DFT results

Calculations on Si-site Bi in 4H-SiC (P6₃mc) (4H, hexagonal silicon site, +1 charge state, defect density 1e20 cm⁻³, electron-phonon scattering neglected, relaxation time approximation at 300 K) with PBEsol (partly with r2SCAN force constants) + T-matrix and Boltzmann transport (remark: the same calculation in r2SCAN missed its lab check on dopants that give free carriers; the defect's scattering is probably a little low; from a small supercell, whose images affect the defect strongly) yield a phonon frequency (below which 50% of the heat is carried) of 6.4 THz and a phonon mean free path (below which 50% of the heat is carried) of 75 nm.